DFT (PBE) predicts that RbLi4Br5 (space group P21) has a density ρ of 2.88 g/cm3, a decomposition energy (negative if stable) of 19 meV atom⁻¹ and a cohesive energy of 3.00 eV per atom.
r2SCAN meta-GGA predicts that EuSO4 (space group F-43m) has a density ρ of 4.58 g/cm3, a decomposition energy (negative if stable) of 249 meV atom⁻¹ and a cohesive energy of 4.85 eV per atom. Experiment gives EuSO4 (BaSO4 type, Pnma) a density of 5.38 g/cm³ (X-ray diffraction).
r2SCAN meta-GGA predicts that Li11N4 (space group P-6m2) has a density ρ of 1.25 g/cm3, a decomposition energy (negative if stable) of 61 meV atom⁻¹, a cohesive energy of 2.82 eV per atom and a total density of states (TDOS) at E$_{F}$ of 0.23 per eV per atom.
r²SCAN+rVV10 gives NaHPO$_{3}$F (space group Cc) a density ρ of 2.30 g/cm3, a decomposition energy (negative if stable) of 27 meV atom⁻¹ and a cohesive energy of 4.59 eV per atom.
r2SCAN meta-GGA predicts that NaNbSe2 (space group P63/mmc) has a density ρ of 5.57 g/cm3 and a cohesive energy of 4.34 eV per atom.
r2SCAN meta-GGA predicts that Mn$_{2}$Ta$_{2}$O$_{9}$ (space group P1) has a density ρ of 7.17 g/cm3, a decomposition energy (negative if stable) of 37 meV atom⁻¹ and a cohesive energy of 6.24 eV per atom.
DFT (PBE) predicts that NaCuZrS$_{3}$ (space group Cmcm) has a density ρ of 3.80 g/cm3, a decomposition energy (negative if stable) of -40 meV atom⁻¹ and a cohesive energy of 4.55 eV per atom.
r²SCAN+rVV10 gives CaNbSe2 (space group P-1) a density ρ of 5.73 g/cm3, a decomposition energy (negative if stable) of 244 meV atom⁻¹ and a cohesive energy of 4.98 eV per atom.
r2SCAN meta-GGA predicts that CsNa$_{2}$As (space group Fm$\bar{3}$m) has a density ρ of 3.68 g/cm3, a decomposition energy (negative if stable) of 98 meV atom⁻¹ and a cohesive energy of 1.84 eV per atom.
r²SCAN+rVV10 predicts that Ba2CuTeO6 (space group C2/m) has a density ρ of 6.68 g/cm3, a decomposition energy (negative if stable) of -21 meV atom⁻¹ and a cohesive energy of 4.90 eV per atom.
r²SCAN+rVV10 predicts that LuBi$_{3}$O$_{4}$Se$_{2}$ (space group Cm) has a density ρ of 8.97 g/cm3, a decomposition energy (negative if stable) of 25 meV atom⁻¹ and a cohesive energy of 4.61 eV per atom.
r2SCAN meta-GGA gives Hf$_{2}$ZrB$_{6}$ (space group P6/mmm) a density ρ of 9.45 g/cm3, a decomposition energy (negative if stable) of 0 meV atom⁻¹, a cohesive energy of 7.24 eV per atom and a total density of states (TDOS) at E$_{F}$ of 0.09 per eV per atom.
r²SCAN+rVV10 gives Na$_{3}$MnAgBi$_{2}$ (space group C2) a density ρ of 5.90 g/cm3, a decomposition energy (negative if stable) of 122 meV atom⁻¹ and a cohesive energy of 2.38 eV per atom.
DFT (PBE) gives Tl$_{2}$SbF$_{5}$ (space group Cmcm) a density ρ of 5.99 g/cm3, a decomposition energy (negative if stable) of -24 meV atom⁻¹ and a cohesive energy of 3.65 eV per atom.
r²SCAN+U predicts that NaMnSbO$_{4}$ (space group Imma) has a density ρ of 4.96 g/cm3.
r2SCAN meta-GGA gives RbBi3O4I2 (space group Amm2) a density ρ of 7.15 g/cm3, a decomposition energy (negative if stable) of 37 meV atom⁻¹ and a cohesive energy of 3.44 eV per atom.
DFT (PBE) predicts that Fe2WO6 (space group I41/amd) has a density ρ of 2.86 g/cm3, a decomposition energy (negative if stable) of 19 meV atom⁻¹ and a cohesive energy of 5.76 eV per atom.
r2SCAN meta-GGA predicts that EuPdBi (space group Pnma) has a density ρ of 10.23 g/cm3, a decomposition energy (negative if stable) of -83 meV atom⁻¹, a cohesive energy of 3.73 eV per atom and a total density of states (TDOS) at E$_{F}$ of 0.79 per eV per atom.
r2SCAN meta-GGA gives MnCrO3 (space group P-1) a density ρ of 5.20 g/cm3 and a cohesive energy of 5.28 eV per atom.
r2SCAN meta-GGA predicts that LiMn$_{2}$AsO$_{6}$ (space group R3) has a density ρ of 4.88 g/cm3, a decomposition energy (negative if stable) of 27 meV atom⁻¹ and a cohesive energy of 4.68 eV per atom.
r2SCAN meta-GGA gives PbNbS$_{2}$ (space group P6$_{3}$/mmc) a density ρ of 6.87 g/cm3, a decomposition energy (negative if stable) of -21 meV atom⁻¹, a cohesive energy of 4.84 eV per atom and a total density of states (TDOS) at E$_{F}$ of 0.30 per eV per atom.
r2SCAN meta-GGA gives PaN$_{2}$ (space group C2/m) a density ρ of 10.85 g/cm3, a decomposition energy (negative if stable) of 41 meV atom⁻¹ and a cohesive energy of 7.00 eV per atom.
r2SCAN meta-GGA gives LiRhGe (space group Pnma) a density ρ of 6.47 g/cm3, a cohesive energy of 4.21 eV per atom and a total density of states (TDOS) at E$_{F}$ of 0.271 per eV per atom.
r2SCAN meta-GGA predicts that Li5NiN2 (space group P6/mmm) has a density ρ of 2.33 g/cm3, a cohesive energy of 3.17 eV per atom and a total density of states (TDOS) at E$_{F}$ of 0.29 per eV per atom.